With r²SCAN+rVV10 with HSE06 band edges, we obtain for Pb on Tl's site in TlNdS2 (R-3m) a number of singly occupied orbitals in the +1 charge state of 0.00, a number of singly occupied orbitals in the 0 charge state of 1 and a number of singly occupied orbitals in the -1 charge state of 0.00. Calculations on an Al substitutional on Zr in ZrF₄ (#14) with r²SCAN with HSE06 band edges (remark: further charges may be stable) yield a number of singly occupied orbitals in the 0 charge state of 1 and a number of singly occupied orbitals in the -1 charge state of 0.00. With r²SCAN with HSE06 band edges, we obtain for H in an interstitial position in α-quartz-type GaAsO₄ (#152) (remark: further charges may be stable) a number of singly occupied orbitals in the +1 charge state of 0.00 and a number of singly occupied orbitals in the 0 charge state of 1. Calculations on a N substitutional on O in alpha-MgSO₄ (8g (0.23, 0.46, 0.25)) with r²SCAN with HSE06 band edges (remark: further charges may be stable) yield a number of singly occupied orbitals in the 0 charge state of 1 and a number of singly occupied orbitals in the -1 charge state of 0.00.